Crystal  Symmetry  Case  Functional  Remark  Result
gaseous IrI(CO)3  -  name: tricarbonyliodoiridium  binary-encounter-Bethe (BEB) theory on G0W0 levels//ωB97X-D3(BJ)  not checked against measurements  Maxwellian electron-impact ionization rate coefficient at T_e = 2 eV 1e-15 m³/s; Maxwellian electron-impact ionization rate coefficient at T_e = 3 eV 6.6e-15 m³/s; Maxwellian electron-impact ionization rate coefficient at T_e = 5 eV 3.5e-14 m³/s; Maxwellian electron-impact ionization rate coefficient at T_e = 10 eV 1.6e-13 m³/s
hydroxylated wurtzite ZnO(0001), with 5.6 bridging OH per nm²  -  C atom (in C2H5; bonded to 2 H and C, and to Zn of the surface) of reacted ZnEt2 (split into C2H5Zn (on O) and C2H5 (on Zn)), coverage 0.92 per nm²  PBEsol ΔSCF on r2SCAN+rVV10 geometries  its lab check passed, but had no case like this; the slab has an unscreened polarization field; the slab's own field lowers the top's lines by roughly 0.2 eV against the substrate's; other products may be lower  C 1s BE (vs. E_vac of the adsorbate-free surface, one-point calibration to experiment) 286.62 eV
α-quartz SiO2(10-10) with 7.6 vicinal silanols per nm²  -  surface Si atom (bonded to 3 O, and to O of the adsorbate; 1.4 Å below the adsorbate-free surface's top heavy atom) beside reacted atomic O (turned into HO2 (with OH from the slab, on Si)), coverage 0.76 per nm²  r2SCAN+rVV10  other products may be lower  d_min(Si–O) 1.61 Å; largest bond length d(Si–O) 1.62 Å; surface–adsorbate Si–O bond length 1.65 Å
tetragonal zirconia  -  indium substituting for zirconium (In_Zr)  HSE06  this charge state isn't settled  displacement of In from the lattice site in charge state +1 0.13 Å
wz-GaN:Zn,Ge with 16.7% Zn and 16.7% Ge as percentages of all cation sites  -  stress-free, Ga32Zn8Ge8N48 SQS supercell, one configuration  HSE06 on r2SCAN+rVV10 geometries  this method missed its lab check  theoretical electronic band gap (counting any defect levels) 2.17 eV
amorphous InGaZnO4 with 6.9 OH/nm²  -  band of the Ga-O stretch of OH bonded to Ga (the higher in wavenumber of 2 such; one mode per cell) at the reacting site before the step O-H* + TiCl4 → O-TiCl3* + HCl, 1.2 nm² surface cell  r2SCAN+rVV10  such values missed their lab check in r2SCAN+rVV10; one small patch, and a learned potential made the glass  harmonic normal-mode frequency 683 1/cm; ν̃_harm with H replaced by ²H 668 1/cm
rutile titanium dioxide  -  technetium substituting for titanium (Tc_Ti), charge -1, spin 1, about D2h symmetry, nucleus: Ti with 6 O at 1.86 to 2.05 Å, 2.84 Å from the atom with the most spin, mean of 2 alike  r2SCAN on HSE06 geometries  not checked against measurements  ⁴⁷Ti quadrupolar coupling constant 17.2 MHz
clean GaAs(110) surface  -  C atom (bonded to 3 H and Ga; C-Ga 1.96 Å) of intact adsorbed GaMe3, surface coverage 0.74 nm⁻²  r2SCAN on r2SCAN+rVV10 geometries  at best metastable, as a reacted form is lower  Bader atomic charge q(C) in the electronic ground state -0.42 e; Q_Bader of C (final state, incl. core-hole charge) -1.20 e; Bader electrons gained by the adsorbate upon core-hole creation (overestimates the charge transfer) 0.21
SiH3N(CH3)2* dissociation into SiH2N(CH3)2* and H* on Si-terminated Mo3Si(110) with 16.3 preadsorbed O atoms per nm²  -  supercell area of 1.35 nm²  harmonic transition-state theory on optB88-vdW//rev-vdW-DF2  the same calculation in rev-vdW-DF2 missed its lab check on clean surfaces' barriers; the surface itself rearranges; counts from the reactant's rearranged layer; the top may be too high, as its layer is in a higher form than the reactant's; the search may have missed a lower arrangement of the layer; may include a further rebuilding of the surface; any barrier to entering the layer is left out; may be too fast, as any rise to the separated fragments isn't counted  log₁₀ of the reaction probability per gas-surface collision at 300 °C, without blocking by the layer 0.0
beta-gallium oxide  C2/m  iron substituting for gallium neighboring zinc substituting for gallium (Fe_Ga–Zn_Ga), charge +1, spin 3/2, on the Ga site with 4 O at a mean 1.84 Å and the Ga site with 6 O at a mean 2.00 Å, about C1 symmetry, nucleus: Fe with 6 O at 1.72 to 2.00 Å, part of the defect and with the most spin  DD-PBE0 on HSE06 geometries  the ground state is unsure  spin density integrated over the atom's Voronoi cell 2.796 electrons
near-interface H interstitial at SiO2 on GaN(1-100)  -  amorphous SiO2 layer, 3.5 Å away from interface 2, bonded to 1 oxygen when the charge is +1 and to 1 silicon when it is -1  HSE06  one site in one model  net spin moment, q = -1 0.00 μB; shortest bond distance from the H atom, to a neighbouring Si, charge state -1 1.468 Å; partial charge of the hydrogen atom from intrinsic atomic orbitals, charge state -1 -0.19 e
amorphous Ga-Zn mixed oxide with a molar Ga-to-Zn ratio of 5:1  -  O atom (bonded to 3 Ga; 3.33 Å from the defect) at interstitial H (charge +1; as a hydroxyl; nearest metals Ga at 2.4 Å, Zn at 2.5 Å, Zn at 2.5 Å, Ga at 2.6 Å and Ga at 2.8 Å)  r²SCAN  not checked against measurements; a learned potential made the glass; without the cell's charged background, about 0.2 eV higher per unit of positive charge; with the core hole its sign may differ  initial-state O 1s core-level binding energy shift relative to the O average in the defect-free film 0.47 eV; change in the atom's initial-state O 1s binding energy on introducing the defect 0.26 eV
β-Si3N4(0001) surface with 6.0 NH2/nm² and 6.0 NH/nm²  -  reaction N-SiH(NMe2)2* + NH2 → N-SiH(NH2)(NMe2)* + NMe2 (ligand's substitution by a radical; following N-H* + SiH(NMe2)3 → N-SiH(NMe2)2* + HNMe2; the grafted Si is bonded to one NH of the surface), 1.50 nm² supercell  HSE06-D3(BJ)//r2SCAN+rVV10 with a ωB97M-V cluster correction  not checked against measurements  ΔE_rxn from the separated reactants to the separated products -0.55 eV; pre-desorption reaction energy, from separated reactants to adsorbed products -0.95 eV; energy of desorption of the gaseous product 0.40 eV
amorphous Ga-Zn mixed oxide with a molar Ga-to-Zn ratio of 2:1  -  O atom (bonded to 3 Ga at 1.87 to 1.94 Å), melt-quench model no. 6, without defects  LAK on r2SCAN geometries  such values missed their lab check; a learned potential made the glass  ¹⁷O quadrupolar coupling constant C_Q 5.89 MHz
gas-phase oxidative addition Rh(EtCp)(CO) + H2O → RhH(EtCp)(OH)(CO)  -  -  transition-state theory with Eckart tunneling on PBE0-D3(BJ)//ωB97X-D3(BJ)  the same calculation in ωB97M-V missed its lab check on rates; may be far slower at low pressure  log10 of the bimolecular rate constant in cm³/(molecule·s) at 100 °C (high-pressure limit) -15.9; log10 of the bimolecular rate constant in cm³/(molecule·s) at 200 °C (high-pressure limit) -15.6; log10 of the bimolecular rate constant in cm³/(molecule·s) at 300 °C (high-pressure limit) -15.3; log10 of the bimolecular rate constant in cm³/(molecule·s) at 400 °C (high-pressure limit) -15.1
In-Ga-Zn oxide (amorphous, 3:2:1 metal atomic ratio)  -  Ga atom (bonded to 4 O; to 5 O without the defect; 3.34 Å from the defect) at an O vacancy (charge 0; the missing O was bonded to 1 In, 1 Ga and 1 Zn; nearest metals Zn at 2.1 Å, In at 2.3 Å, Ga at 2.5 Å, Ga at 2.6 Å and Zn at 3.2 Å)  r²SCAN  such values missed their lab check; a learned potential made the glass  ⁷¹Ga QCC (C_Q) -30.7 MHz; quadrupolar asymmetry 0.72